First-principles data

| compound | space group | system | experimental value | theory | computed smallest direct gap [eV] |
|---|---|---|---|---|---|
| Al1 Cl6 Li1 Rb2 | Fm-3m, no. 225 | - | - | DFT-HSE06 | 5.481 |
| B3 P2 Sb1 | P3m1, no. 156 | +0.5% biaxial strain in the (0001) plane | - | PBE0 | 2.981 |
| Cu2 O2 Sr1 | I41/amd, no. 141 | +1.6% uniaxial strain along [110], other dimensions held | Cu2 O2 Sr1 (I41/amd): band gap = 3.2 eV (p-type) | optB86b-vdW | 1.875 |
| Na2 P1 Se4 Tl1 | I-42m, no. 121 | at 4 GPa | - | DFT-PBEsol | 1.774 |